Simulation summary

compound, case, method, remark, Mo local moment for q = +3 (PAW sphere) [Bohr magnetons], Mo local moment for q = +2 (PAW sphere) [Bohr magnetons], Mo local moment for q = 0 (PAW sphere) [Bohr magnetons], Mo local moment for q = -1 (PAW sphere) [Bohr magnetons]
2H-WSe₂, Mo at an interstitial site (Moᵢ), r2SCAN+rVV10, the spin is unsure; a lower state may be missing; this charge state isn't settled, 2.43, 2.98, 2.28, 1.93